DFT results

Formula, Symmetry, Case, Method, Remark, Result
tetragonal Ta2TiO6, P4_2/mnm, -, DFT (r2SCAN), -, formation energy -3.04 eV/atom
rhombohedral In6AlN7, R3m, "Ge incorporated on the N sublattice (site 5 of 7), 3.57% Ge-doped", vdW-DF-cx, "doubtful: the moment doesn't fit the electron count, so bands are partly filled on this k-mesh", total magnetic moment per cell 0.556 μB; highest spin magnetic moment among all atomic sites 0.182 μB